| formula | symmetry | case | theory | remark | result |
|---|---|---|---|---|---|
| fluorite protactinium dioxide | - | - | MS-PBEl | - | electronic DOS in a window of about ±0.2 eV centered on the Fermi energy 0.924 states/eV per atom; average band velocity magnitude at E$_{F}$ 1.924 10⁵ m/s |
| tetragonal Hf$_{2}$Al(100) surface | #140 | 6.8 Å film | BLYP | - | electronic DOS in a window of about ±0.2 eV centered on the Fermi energy 0.881 states/eV per atom |
| hexagonal Ti$_{4}$In$_{3}$(10$\bar{1}$1) surface | #176 | 7.8 Å film | DFT (PBEsol) | - | electronic DOS in a window of about ±0.2 eV centered on the Fermi energy 1.225 states/eV per atom |
| monoclinic TaPtSe$_{3}$Te | #8 | - | rev-vdW-DF2 | - | electronic DOS in a window of about ±0.2 eV centered on the Fermi energy 0.556 states/eV per atom |
| In2TeSe | R-3m | (11-20) surface, 6.4 Å film | WC | - | electronic DOS in a window of about ±0.2 eV centered on the Fermi energy 0.469 states/eV per atom |
| Ca2Ir2In | - | (100) film, about 10 Å thick (on the ordered crystal's own axes), with Sr for the outermost Ca | WC | - | electronic DOS in a window of about ±0.2 eV centered on the Fermi energy 0.538 states/eV per atom |
| tetragonal CoPtCu(110) surface | #99 | 7.6 Å film | WC | - | electronic DOS in a window of about ±0.2 eV centered on the Fermi energy 0.827 states/eV per atom; spin polarization near E$_{F}$ -54.81 %; maximum spin magnetic moment on a single atom 1.959 μB |
| tetragonal Zr$_{5}$Se$_{4}$(110) surface | #87 | 21.9 Å film | HSE06 hybrid DFT | - | electronic DOS in a window of about ±0.2 eV centered on the Fermi energy 0.446 states/eV per atom |
| CoTe | P4/nmm | sheet, 1 layer | r2SCAN+rVV10 | - | electronic DOS in a window of about ±0.2 eV centered on the Fermi energy 1.162 states/eV per atom |
| MgZrPd$_{2}$ | - | (110) slab, about 9 Å thick, with Ga for the outermost Mg | DFT-LDA | doubtful | electronic DOS in a window of about ±0.2 eV centered on the Fermi energy 0.629 states/eV per atom |
| tetragonal VMo$_{2}$B$_{2}$(101) surface | #127 | 6.9 Å film | r2SCAN meta-GGA | - | electronic DOS in a window of about ±0.2 eV centered on the Fermi energy 0.548 states/eV per atom |
| tetragonal HfPt$_{2}$Si$_{2}$(100) surface | #139 | 3.9 Å film | DFT (PBEsol) | - | electronic DOS in a window of about ±0.2 eV centered on the Fermi energy 0.477 states/eV per atom |
| triclinic LaAu$_{3}$As$_{2}$(100) surface | #2 | 8.4 Å film | r2SCAN meta-GGA | - | electronic DOS in a window of about ±0.2 eV centered on the Fermi energy 0.190 states/eV per atom |
| cubic MgScRhPd(110) surface | #216 | 8.9 Å film | r2SCAN meta-GGA | doubtful | electronic DOS in a window of about ±0.2 eV centered on the Fermi energy 0.453 states/eV per atom |
| Ag2Cu3 | R-3m | (0001) surface, 10.7 Å film | DFT (PBEsol) | - | electronic DOS in a window of about ±0.2 eV centered on the Fermi energy 0.295 states/eV per atom |
| hexagonal MgIn$_{2}$ | #189 | - | DFT (PBEsol) | doubtful | electronic DOS in a window of about ±0.2 eV centered on the Fermi energy 0.455 states/eV per atom |